## originally bare ZrN(100) in which 1.2 N per nm² were replaced by 3 F apiece, in-plane supercell area: 0.84 nm2
r2SCAN+rVV10 results
remark: from a provisional projection
mean F-Zr ICOHP for added F bonded to 2 Zr: -3.34 eV
ICOBI_avg (F–Zr) for added F with 2 F–Zr bonds: 0.38